First-principles data

r²SCAN+rVV10 predicts that CuInO(AsO4) [Pnma] has a net moment of 0.00 μB per atom.
DFT (r2SCAN) predicts that Nb6Sn5 [P63/mmc] has a net moment of 0.00 μB per atom.
DFT (r2SCAN) gives CdCo4Zr [F-43m] a net moment of 0.97 μB per atom.
DFT (r2SCAN) predicts that Lu2MoO5 [Cmcm] has a net moment of 0.00 μB per atom.
DFT (r2SCAN) predicts that CoMoN4V [P4122] has a net moment of 0.00 μB per atom.
r²SCAN+rVV10 gives FeIn2SiSe6 [P21] a net moment of 0.00 μB per atom.
r²SCAN+rVV10 predicts that h-MgO has a net moment of 0.00 μB per atom.
DFT (r2SCAN) gives BeSiSr [P63/mmc] a net moment of 0.00 μB per atom.